Computed values

We ran LDA on the (11-20) surface of Sn2Si3C2Ge3 (R3m) (3.7 Å film) (remark: doubtful: it includes the strain energy of another functional's geometry) and found that its surface energy is 0.62 J/m2.

When ZnHgTe2 (P-4m2) is calculated with PBE, the volume is 33.4 Å³/atom.

We ran PBE+D3(BJ) on a free-standing 2D crystal of 1T-tin diselenide (1-layer) and found that its ionization energy is 5.96 eV.

When copper zinc germanium selenide (Cu₂ZnGeSe₄) (I-4) is calculated with MACE-MPA-0 (machine-learned potential), the elastic constant C44 is 32.82 GPa.

When PtCdAl4 (R-3m) is calculated with PBEsol, the formation energy is -0.35 eV/atom.

When a (110)-oriented film of sodium thallide (NaTl) (~8 Å thick, outermost Na replaced by Pb) is calculated with r2SCAN, the work function is 3.77 eV.

When a Nb substitutional on Ge (Nb_Ge) in ordered Ge₀.₂₅Si₀.₇₅O₂ (Cmmm) (1 out of 4) is calculated with PBE, the lattice constant a is 6.050 Å, the lattice constant b is 6.142 Å, the lattice constant c is 5.555 Å, the mean distance from the doped site to its 6 nearest neighbours is 1.999 Å and the change in volume per atom is 1.790 %.

We ran PET-OMAD-S (machine-learned potential) on ordered Hf₀.₂₅Zr₀.₇₅ (Imm2) and found that its shear modulus (Hill average) is 34.08 GPa, its Young's modulus (Hill average) is 90.92 GPa, its highest zone-centre vibration of the computed cell is 173.8 cm⁻¹, its energy of mixing from Hf and Zr in the P63/mmc structure is -0.198 meV/atom, its Poisson's ratio (Hill average) is 0.334 and its longitudinal speed of sound in a polycrystal is 4.027 km/s.